Simulation summary

According to r²SCAN, Sc₂Cu₂Ga in No. 71 has a formation enthalpy of -0.40 eV/atom.

At the r²SCAN level, Ba4TiIrO8 in Cmmm shows a formation enthalpy of -2.72 eV/atom.

According to r²SCAN, MgTiAu₄ in No. 123 has a formation enthalpy of -0.46 eV/atom.

At the r²SCAN level, Mg₃Pd₂ in No. 148 shows a formation enthalpy of -0.53 eV/atom.

At the r2SCAN+rVV10 level, Ba₂SnSb₂ in No. 36 shows a formation enthalpy of -0.99 eV/atom.

According to r²SCAN, Zr3Fe8Co in R3m has a formation enthalpy of -0.11 eV/atom.

According to r²SCAN, Mg₃Pd₂Ga in No. 123 has a formation enthalpy of -0.54 eV/atom.

At the r²SCAN level, La₆ZrO₁₂ in No. 148 shows a formation enthalpy of -3.45 eV/atom.

According to r²SCAN, Pd₄Cu₃Te in No. 69 has a formation enthalpy of -0.15 eV/atom.

According to r²SCAN, Ti₃Al₂O in No. 213 has a formation enthalpy of -1.28 eV/atom.

According to r²SCAN, Pt5AuZn2 in Pbam has a formation enthalpy of -0.31 eV/atom.

According to r²SCAN, Ba₄SrIr₃O₁₂ in No. 12 has a formation enthalpy of -2.06 eV/atom.

At the r²SCAN level, Ti₂Ta₄V in No. 2 shows a formation enthalpy of 0.05 eV/atom.

According to r2SCAN+rVV10, C₂₄H₂₀Br₂N₂O₄ in No. 2 has a formation enthalpy of -0.07 eV/atom.

According to r²SCAN, W₃RuIr₂ in No. 123 has a formation enthalpy of -0.17 eV/atom.

At the r2SCAN+rVV10 level, Ba₂AsI in No. 166 shows a formation enthalpy of -1.76 eV/atom.

At the r²SCAN level, NbPdCu₂ in No. 59 shows a formation enthalpy of -0.10 eV/atom.

According to r²SCAN, Y₃Ir₂Sn₄ in No. 12 has a formation enthalpy of -0.73 eV/atom.

According to r²SCAN, RbCuCl₃ in No. 15 has a formation enthalpy of -1.38 eV/atom.

According to r²SCAN, Y₂Sc₂In₂O in No. 139 has a formation enthalpy of -1.37 eV/atom.

According to r²SCAN, WFeRuIr in Pmmm has a formation enthalpy of -0.07 eV/atom.

At the r2SCAN+rVV10 level, KNaPdCl₆ in No. 149 shows a formation enthalpy of -1.32 eV/atom.

According to r2SCAN+U, Na₂FeGeF₆ in No. 1 has a formation enthalpy of -2.54 eV/atom.

At the r²SCAN level, MgCoRhSi in No. 216 shows a formation enthalpy of -0.49 eV/atom.